DFT results

La3Pd8Ag (R3m) by r²SCAN → nearest neighbours (Pd–Pd) 2.70 Å, nearest neighbours (La–Pd) 3.03 Å, nearest neighbours (Pd–Ag) 3.05 Å